Computed values

Crystal; Space group; Theory; Result
sodium gallium fluoride Na6GaF12; R-3, #148; r2SCAN meta-GGA; "nearest-neighbour bond length d(Ga–F) 1.90 Å; F–F nearest-neighbor distance 1.98 Å; nearest-neighbour bond length d(Na–F) 2.24 Å"
CoNi14As; Amm2; r2SCAN meta-GGA; "Ni–Ni nearest-neighbor distance 2.45 Å; nearest-neighbour bond length d(Co–Ni) 2.46 Å; nearest-neighbour bond length d(Co–As) 2.47 Å"
scandium titanium antimonide ScTi2Sb; Cmcm, #63; r2SCAN meta-GGA; "Ti–Ti nearest-neighbor distance 2.85 Å; nearest-neighbour bond length d(Sc–Sb) 2.92 Å"
TaZnGaAl intermetallic; I-4m2, #119; r2SCAN meta-GGA; "nearest-neighbour bond length d(Ta–Al) 2.66 Å; nearest-neighbour bond length d(Zn–Ga) 2.66 Å"
AsC2SnV4; P-6m2, #187; r2SCAN meta-GGA; "nearest-neighbour bond length d(V–C) 2.04 Å; nearest-neighbour bond length d(V–As) 2.52 Å; nearest-neighbour bond length d(V–Sn) 2.88 Å"
Br2H2Th; R-3m, #166; r2SCAN+rVV10; "nearest-neighbour bond length d(Th–H) 2.27 Å; nearest-neighbour bond length d(H–Br) 2.65 Å"
SrMgAg2 intermetallic; P63/mmc, #194; r2SCAN meta-GGA; "nearest-neighbour bond length d(Mg–Ag) 2.80 Å; nearest-neighbour bond length d(Sr–Ag) 3.23 Å"
titanium niobium gallium antimonide Ti7Nb3Ga3Sb3; P-62m, #189; r2SCAN meta-GGA; "Ti–Ti nearest-neighbor distance 2.52 Å; nearest-neighbour bond length d(Nb–Ga) 2.68 Å; nearest-neighbour bond length d(Ti–Sb) 2.75 Å"